NdAc3Fe2Ga2O12 in #155 / hybrid DFT (HSE06) (remark: 4f levels left out) / calculated Eg^dir 3.95 eV
LiReO4 in #142 / hybrid DFT (HSE06) / calculated Eg^dir 5.58 eV
InI in #63 / hybrid DFT (HSE06) / calculated Eg^dir 1.60 eV / calculated Eg (with SOC) 1.37 eV
Mg4Te3Se in #121 / hybrid DFT (HSE06) / calculated Eg^dir 3.14 eV / calculated Eg (with SOC) 2.89 eV